Computed values

r²SCAN run on (101) DyNi2Ge2 surface in I4/mmm, terminated by Dy over Ni finished: work function = 2.61 eV
r²SCAN run on (101) Ti2CrPt surface in P4/mmm, terminated by Ti over Pt finished: work function = 3.82 eV
r²SCAN run on Y3Ir2PdIn2Sn in Amm2, (010) surface, ending in half a plane of In over Ir finished: work function = 3.83 eV
r²SCAN run on (100) NbV2S surface in Cmcm, terminated by NbV2S over NbV2S finished: work function = 3.59 eV